First-principles data

Crystal & System & Theory & Remark & Electron affinity [eV] \\
\hline
ordered Sn₀.₅Ge₀.₅Sb₂Se₂Te₂ & two-dimensional (2D) nanosheet & PBEsol & doubtful & 4.67 \\
BiSbSe₃ & two-dimensional (2D) nanosheet, biaxial strain ε∥ = +1.2% & WC & - & 5.21 \\
ordered AlSe₀.₅S₀.₅ & two-dimensional (2D) nanosheet & PBE0@PBE & doubtful & 3.46 \\
Ga2SeS & sheet & AM05 & doubtful & 3.42 \\
GeSb2Te4 & sheet & HSE06 & doubtful & 4.21 \\
PbSnO₂ & two-dimensional (2D) nanosheet, biaxial strain ε∥ = +1.6% & PBE0@PBE & - & 1.72 \\
silver(I) bromide (AgBr) & two-dimensional (2D) nanosheet & r2SCAN+D3(BJ) & - & 4.39 \\
boron nitride (BN) & two-dimensional (2D) nanosheet & r2SCAN & - & 0.80 \\
scandium(III) telluride (Sc₂Te₃) & two-dimensional (2D) nanosheet, uniaxial strain of +2% parallel to the shortest primitive vector & LDA & - & 5.04 \\
boron antimonide (BSb) & two-dimensional (2D) nanosheet & PBEsol+D3(BJ) & - & 4.13 \\
BiSbTe₃ & two-dimensional (2D) nanosheet & r2SCAN & doubtful & 4.38 \\
Ga6Te3Se2S & sheet, +6% uniaxial strain along a shortest lattice vector, other dimensions held & PBE & doubtful & 4.79 \\
ZnBi₂S₄ & two-dimensional (2D) nanosheet & HSEsol & - & 4.69 \\
germanium monoselenide (GeSe) & two-dimensional (2D) nanosheet & PBE & - & 3.39 \\
CuAlI4 & sheet & PW91 & - & 4.28 \\
ordered Hf₀.₅Zr₀.₅Se₃ & two-dimensional (2D) nanosheet, biaxial strain ε∥ = +2% & PBEsol & doubtful & 4.90 \\
HfSn2SSe5 & sheet, -0.75% biaxial strain in its plane & LDA & - & 5.69 \\
SbAlSeTe₂ & two-dimensional (2D) nanosheet & PBE & doubtful & 3.98 \\
AgPb₄O₄Cl & two-dimensional (2D) nanosheet & r2SCAN+rVV10 & - & 2.74 \\
Pb3ICl5 & sheet & r2SCAN & doubtful & 3.86 \\
PbBi₂Te₄ & two-dimensional (2D) nanosheet & r2SCAN & - & 4.33 \\
SnSSe & two-dimensional (2D) nanosheet & PBEsol & doubtful & 5.39 \\
GaSbTe₃ & two-dimensional (2D) nanosheet & PBE+rVV10L & - & 4.69 \\
As4P3Br3 & sheet, -1.2% uniaxial strain along a shortest lattice vector & PBEsol & doubtful & 4.49 \\
ordered In₀.₅Ga₀.₅S & two-dimensional (2D) nanosheet & HSE06@PBE & doubtful & 3.77 \\
cadmium(II) iodide (CdI₂) & two-dimensional (2D) nanosheet, biaxial strain ε∥ = +1% & PBE & - & 3.95 \\
ZrSeTe & sheet & PBEsol & doubtful & 5.21 \\
Bi2SeTe2 & sheet & PBE & - & 4.48 \\
cupric chloride (CuCl₂) & two-dimensional (2D) nanosheet, uniaxial strain εyy = -3%, y in-plane and ⊥ shortest lattice vector & r2SCAN & doubtful & 6.30 \\
W3Se5S & sheet & PBEsol & doubtful & 3.45 \\
molybdenum ditelluride (MoTe₂) & two-dimensional (2D) nanosheet, biaxial strain ε∥ = +0.5% & LDA & - & 4.00 \\
GeSb₂Se₄ & two-dimensional (2D) nanosheet, uniaxial strain εyy = -2%, y in-plane and ⊥ shortest lattice vector & HSEsol & doubtful & 4.71 \\